First-principles data

Calculations on CN adlayer/β-Mo2N(001) (Mo/N-terminated) (periodic surface cell of 1.08 square nanometres) with RPBE//rev-vdW-DF2 (remark: not checked against measurements; the surface itself rearranges; at best metastable in rev-vdW-DF2; a forced packing, past saturation) yield an adsorbate formation energy, averaged over all adsorbates at 14.8/nm², with respect to CH4(g), NH3(g) and H2(g) of 3.84 eV.
With DFT-r2SCAN, we obtain for an In atom (bonded to 6 O; 3.91 Å from the defect) at interstitial H (charge -1; as H on metal; nearest metals In at 1.8 Å, In at 1.9 Å, Ga at 2.8 Å, In at 3.4 Å and Ga at 3.5 Å) in amorphous 2:1:1 indium-gallium-zinc oxide (remark: not checked against measurements; a learned potential made the glass; usually not the lowest form at this charge; without the cell's charged background, about 0.2 eV higher per unit of positive charge; with the core hole its sign may differ) an initial-state indium 1s core-electron binding energy minus its mean value in the film without defects of -0.41 eV and an initial-state In 1s core-level binding energy shift relative to the same atom in the defect-free structure of 0.01 eV.
With optB88-vdW//rev-vdW-DF2, we obtain for H2O(ads) on O-precovered Ru(0001) with an O areal density of 7.9 × 10^14 cm⁻² (periodic surface cell of 1.02 square nanometres) (remark: the same calculation in rev-vdW-DF2 missed its lab check on clean surfaces) an energy of adsorption (negative = exothermic) of -0.77 eV and an adsorption energy difference from the bare surface (positive if weaker) of -0.16 eV.
With r2SCAN+rVV10, we obtain for adsorbed SF6 on amorphous HfO2 at an OH coverage of 6.7 groups per nm² (0.84 intact molecules per nm²) (remark: not checked against measurements; one small patch, and a learned potential made the glass) an adsorption energy, defined as E(adsorbate/surface) − E(surface) − E(free adsorbate) of -0.48 eV.